First-principles data

| formula | space group | method | ΔHf [eV per atom] | experiment |
|---|---|---|---|---|
| Hg8Zn7VO16 | C2/m | r2SCANh | -1.1 | - |
| calcium niobium oxide CaNbO4 | P21/c | HSE06 | -2.6 | - |
| Zr3Fe8Al intermetallic | R3m | r²SCAN | -0.2 | - |
| scandium hafnium antimonide ScHfSb | P4/nmm | r2SCAN+rVV10 | -0.8 | - |
| hafnium copper arsenide Hf2CuAs | P21/m | r2SCAN+rVV10 | -0.7 | - |
| manganese aluminum germanide Mn3Al2Ge | Cmmm | r²SCAN | -0.2 | - |
| Tc7Fe3 intermetallic | P21 | r²SCAN | 0.1 | - |
| Magnéli phase Ti6O11 | - | r²SCAN | -3.3 | formation enthalpy -5248.1 kJ/mol (298 K) |